Computed values

| Formula | Symmetry | System | Theory | Remark | Result |
|---|---|---|---|---|---|
| cubic ordered AlSb0.125As0.875 | F-43m | Ga_Al defect, an ordered alloy, on the 16e site with 3 As + 1 Sb neighbours at a mean 2.49 Å, with the pure elements as reservoirs | rev-vdW-DF2 with HSE06 band edges | not checked against measurements | formation energy (EF = Eg/2) 0.32 eV; favoured charge state with the Fermi energy at the middle of the band gap 0.00 e |
| cubic carbon (C) | Fd-3m | Cd_C defect, charge +1, spin 3/2, about Td symmetry, nucleus: C with 3 C at 1.49 Å and 1 Cd at 1.92 Å, with the most spin, mean of 4 alike | HSE | - | ¹³C hyperfine A-tensor eigenvalue closest to zero 1.17 MHz; principal ¹³C hyperfine coupling constant of intermediate magnitude 1.17 MHz; largest-magnitude principal component of the carbon-13 HFC tensor 54.0 MHz; core spin-polarisation contribution to the ¹³C Fermi contact term -21.8 MHz |
| α-quartz silicon dioxide | - | Al_Si–Sn_Si center, net spin 1 μB at charge 0 and 0 μB at charge -1 | DD-r²SCAN | the pair isn't bound at some charges; such values missed their lab check | ΔE_rel at q = 0, initial geometry q = -1 1.42 eV; Huang–Rhys factor in charge state 0, starting from the geometry of charge state -1 38; effective vibrational energy ħΩ of the charge 0 state along the 0/-1 configuration coordinate 31 meV; ΔE_rel at q = -1, initial geometry q = 0 1.59 eV; Huang–Rhys factor in charge state -1, starting from the geometry of charge state 0 36; effective vibrational energy ħΩ of the charge -1 state along the 0/-1 configuration coordinate 37 meV |
| clean θ-TaN(0001) slab terminated in Ta | - | ordered monolayer of the thiol C12H26S (R-SH → RS* + ½ H2, R = dodecyl), 5.38 molecules per nm², 2 per cell | rev-vdW-DF2 | not checked against measurements; the uncoated surface has a lower, rebuilt form | monolayer formation energy per molecule from the uncoated substrate and the vapor (negative values favorable) -3.58 eV; area-normalised energy of reaction between the uncoated substrate and the vapour (negative when exothermic) -19.3 eV/nm² |
| hexagonal gallium(III) nitride (GaN) | P63mc | primary knock-on nitrogen atom, wurtzite structure, bonded to 4 Ga, 192-atom cell at 0 K, kicked along [0.11 0.08 -0.19 -1], 10° from pointing at a bonded neighbour, on a line that passes 0.3 Å from the Ga atom 1.9 Å ahead | r²SCAN molecular dynamics | not checked against measurements; from the kinematics of one head-on collision with a free atom | threshold Xe ion energy for any lasting displacement damage 89.3 eV; threshold electron energy for any lasting knock-on damage 170 keV |
| ordered Hf0.5Zr0.5O2 | Pc | Mn_Hf defect, polar orthorhombic phase, Hf and Zr in alternate (001) planes, charge -2, spin 5/2, about C1 symmetry, nucleus: O with 2 Zr at 2.07 to 2.20 Å, 1 Hf at 2.15 Å and 1 Mn at 2.34 Å, 2.34 Å from the atom with the most spin | PBEsol on HSE06 geometries | - | ¹⁷O isotropic hyperfine coupling constant -5.71 MHz; axial component of the ¹⁷O hyperfine tensor, (A∥ − A_iso)/2 -1.14 MHz; electric quadrupole interaction constant eQV_zz/h of O-17 -1.49 MHz; spin density integrated over the atom's Voronoi cell 0.044 electrons |
| the aqueous cleavage of the Si-N bond of Si(NH2)2(OH)-NHSiH3 (a cluster model of silicon nitride) by OH⁻ | - | 6 further explicit waters, etchant at 1 mol/L, associative path | PBE0-D3(BJ)/SMD//B3LYP-D4 | this method missed its lab check; in ωB97M-V/SMD it lies below a neighboring minimum, so is no barrier from that side | G_rel of the 3rd TS (H transfer, T = 25 °C, zero at separated reactants) -3.9 kJ mol⁻¹ |
| Cl on N's site beside Cl on N's site in free-standing monolayer h-BN | - | - | HSE | the same atoms are lower as another defect; such values missed their lab check | (0/1−) defect level above the top of the valence band 4.68 eV; Fermi-level position of the 0/-1 charge-state transition, with the vacuum level as zero -1.89 eV |
| gallium(III) arsenide (GaAs) | - | O_As–H_i center, net spin 1 μB at charge +1 and 0 μB at charge 0, in a metastable form at charge 0 | HSE | one charge is never the lowest (negative U); it has rearranged away from the named sites; such energies were too low in their lab check | vertical optical emission energy, conduction band to defect, charge +1 before capture 0.26 eV; vertical photoionization energy for hole emission from charge state +1 1.09 eV |
| Si(111) surface capped with one H per outermost atom and then modified by adding HCl at an areal density of 5.2 nm⁻² | - | recoil ejection of H from the surface, kick along the outward normal to the H atom, which has 1 H-Si bond to the surface and lies 2.27 Å below the highest atom, 1.15 nm² cell at 0 K | r²SCAN+rVV10 on r²SCAN geometries | the same calculation in r2SCAN missed its lab check on differences between elements' cohesive energies | energy required to fully detach neutral H without re-optimisation of any atomic positions 3.71 eV |
| wurtzite ZnO(10-10) fluorinated to 11.9 F/nm² | - | surface F atom (bonded to Zn, and to Ta of the adsorbate; 1.0 Å below the adsorbate-free surface's top heavy atom) beside reacted TaCl5 (split into Cl4Ta (on F, O and Zn) and Cl (on Zn)), coverage 0.75 per nm² | r²SCAN ΔSCF on r²SCAN+rVV10 geometries | its lab check passed, but had no case like this; the surface is metastable, as it has a lower form; other products may be lower | EB(F 1s) (adsorbate-free surface E_vac = 0, calibrated to one experimental line) 692.04 eV |
| bare Ge(111), with adatoms and rest atoms (2×2) | - | recoil ejection of Ge from the surface, kick along the outward normal to the Ge atom, which has 4 Ge-Ge bonds to the surface and is outermost, 1.66 nm² cell at 0 K, one trajectory after a recoil of 5.939 eV | r²SCAN molecular dynamics | - | ΔE_pot(t = 14.58 fs) 0.90 eV; ΔE_pot(t = 27.55 fs) 2.01 eV; ΔE_pot(t = 46.01 fs) 3.20 eV; ΔE_pot(t = 69.19 fs) 4.00 eV; ΔE_pot(t = 93.47 fs) 4.39 eV; ΔE_pot(t = 128.84 fs) 4.66 eV |
| O_i defect in amorphous In-Zn oxide, cation ratio In:Zn = 2:1 | - | at a site where it rests at charge 0 as a peroxide ion, with O bonded to In at 2.16 Å, In at 2.36 Å, In at 2.43 Å, In at 2.57 Å, and O bonded to In at 2.20 Å, In at 2.31 Å, Fermi level at the conduction band minimum, against ½O2 | HSE06 (relaxed in HSE06) | a learned potential made the glass; not checked against measurements, and a related check on crystals missed; one site in one model; a lower form of another sort isn't counted | ΔEf (charge -1) 0.77 eV |
| interstitial oxygen near the interface between amorphous Al2O3 and the underlying amorphous In3GaZn2O8 | - | 2.3 Å into the amorphous Al2O3 from interface 1, bonded to 2 O at charge +2, bonded to 1 Al + 1 In + 1 Zn at charge -2 | HSE | one site in one model; shallow levels aren't counted; the defect moves or rebonds away from this site; its depth differs with its charge | stable charge state at the a-In3GaZn2O8 VBM 2 e; stable charge state with the Fermi level at the conduction band minimum of a-In3GaZn2O8 -2 e |
| bare AlN(10-10) | - | surface Al atom (bonded to 3 N, and to Cl of the adsorbate; level with the adsorbate-free surface's top heavy atom; Al-N 1.88 to 1.94 Å, Al-adsorbate Cl 2.33 Å; one of 2 alike) beside the adsorbed product of the step TiCl4 → TiCl3* + Cl*, coverage 1.08 per nm² | r²SCAN ΔSCF on r²SCAN+rVV10 geometries | its lab check passed, but had no case like this; the product may have lower forms | EB(Al 2p3/2) − EB(substrate Al 2p3/2) 1.31 eV; Al 2p3/2 core-level shift excluding final-state screening, relative to the same line of the substrate 1.22 eV; final-state relaxation term in BE(Al 2p3/2) − BE(substrate Al 2p3/2) 0.09 eV |
| (Zn, Ge) co-doped layered hexagonal GaN with 16.7% Zn and 16.7% Ge on the cation sites, layers held flat | - | stress-free, one quasi-random Ga32Zn8Ge8N48 cell | HSE06 on r²SCAN+rVV10 geometries | not checked against measurements | ΔE vs. wurtzite (B4) 463.3 meV per formula unit |